First-principles data

At the diffusion Monte Carlo on cohesion (with LDA's fixed nodes, against r²SCAN+rVV10) level, SbTeBr in P3m1 shows a diffusion Monte Carlo correction to the cohesive energy of -0.15 eV per atom.

At the r2SCAN level, the (01-12) surface of LiAgF2 in R-3m shows a valence band maximum below the vacuum level of 6.13 eV.

According to r2SCAN, the (310) surface of orthorhombic SiS2 in Ibam has an E_surf of 0.03 J/m².

At the r2SCAN level, Hf2TlC MAX phase shows a theoretical band-gap energy of 0.00 eV.

According to r²SCAN+rVV10, Bi2Po3 in R-3m has a crystallographic density Dx of 9.43 g/cc, a decomposition energy (negative if stable) of -35 meV per atom, a cohesion energy of 2.65 eV per atom and a DOS at the Fermi level of 0.00 per eV per atom.

At the r²SCAN+DMFT at 600 K with a fixed double counting, paramagnetic level, ZrNi4Sn intermetallic in F-43m shows a DMFT gap in the paramagnetic phase of 0.0 eV, a DMFT mass renormalization of 1.38, an equal-time local moment from DMFT of 1 Bohr magnetons and a DMFT persistent local moment of 0.11 Bohr magnetons.

According to r2SCAN, the (310) facet of Ti3Zn2O (titanium zinc oxide) in P4132 has an E_surf of 1.94 J/m².

At the r2SCAN level, Rb2As3 (rubidium arsenide) in Fmmm shows a crystallographic density Dx of 3.67 g/cc, a decomposition energy (negative if stable) of -26 meV per atom and a cohesion energy of 2.57 eV per atom.

At the r2SCAN level, Y2Ru2O7 (yttrium ruthenium oxide) in Fd-3m shows a volume of 11.9 Å³ per atom.

At the r2SCAN level, HfMoMn in Imma shows a largest local moment of 2.53 Bohr magnetons, a net magnetization of 0.00 T, an absolute spin polarisation at the Fermi level of 0.00 % and an energy of the lowest non-ferromagnetic order relative to the ferromagnetic state of -64 meV per magnetic atom.

At the r²SCAN+rVV10 level, thiospinel CuZr2S4 shows a net magnetic moment μ of 0.00 Bohr magnetons per atom.

In the lab, CaF2 (Fm-3m) shows a formation enthalpy of -1214 kJ/mol (fluorite, 298 K). According to r²SCAN+rVV10, CaF2 (calcium fluoride) in Fm-3m has a formation enthalpy of -4.29 eV per atom.

According to r2SCAN, ordered Al2CSe0.5S0.5 in R3m has a formation enthalpy of -0.66 eV per atom.

According to r2SCAN, SrMg2Ga2N4 in C2/m has a net magnetic moment μ of 0.00 Bohr magnetons per atom.

According to r2SCAN, Ni5Pt2 in C2/m has a crystallographic density Dx of 13.45 g/cc, a decomposition energy (negative if stable) of 17 meV per atom, a cohesion energy of 5.02 eV per atom and a DOS at the Fermi level of 1.06 per eV per atom.

In experiments on LaAl3 (P63/mmc), the density is 4.12 g/cm³ (X-ray density). At the r2SCAN level, Ni3Sn-type LaAl3 in P63/mmc shows a crystallographic density Dx of 4.07 g/cc, a decomposition energy (negative if stable) of -29 meV per atom, a cohesion energy of 4.16 eV per atom and a DOS at the Fermi level of 0.34 per eV per atom.

According to r2SCAN, AgMg2AlSe4 (silver magnesium aluminum selenide) in Pmn21 has a shear modulus of 17 GPa and a tensile modulus of 47 GPa.

At the HSE06 level, Y2CrSbO7 in Imma shows a theoretical minimum direct band gap of 4.06 eV, a crystallographic density Dx of 5.86 g/cc and a decomposition energy (negative if stable) of -11 meV per atom.

According to r2SCAN, the (001) surface of Hf2Co7 in Fmmm has an E_surf of 2.39 J/m².

According to r2SCAN, Na2CuO2 in Cmc21 has a net magnetic moment μ of 0.00 Bohr magnetons per atom.

According to r2SCAN, Y3CuO in Cmcm (no spin) has a shear modulus of 41.3 GPa and a tensile modulus of 106 GPa.

According to r2SCAN, VNi15Sn4 in P4/mmm has a formation enthalpy of -0.15 eV per atom.

At the r²SCAN+rVV10 level, the (112) ordered Mg0.5Cd0.5Se surface in P-4m2 shows an E_surf of 0.56 J/m².

According to derived from r²SCAN and from AFQMC on cohesion (with the RPA's size correction), chalcopyrite CdSiAs2 in I-42d has a cohesive energy density (CED) by auxiliary-field QMC of 0.1303 eV/Å³.